Calculated properties

| compound | space group | method | bulk modulus [GPa] |
|---|---|---|---|
| Ga6AlP2As5 | Cm | GFN1-xTB (tight binding) | 58 |